According to DFT (LDA), V2CrMo2 (I4mm) has a DOS within ~0.4 eV of E_F of 0.703 states/eV per atom.